DFT results

| compound | case | functional | remark | ΔE relative to AbA BaB stacking [meV per unit cell] | interlayer separation measured between the facing planes of atoms [angstrom] |
|---|---|---|---|---|---|
| bilayer of H-WSTe (S-W-Te from the bottom) on H-WSTe (Te-W-S from the bottom) in AbA AcA stacking | stacking listed bottom to top, anions in uppercase | optB86b-vdW | not checked against measurements; sensitive to the choice of valence shells | 71.16 | 3.584 |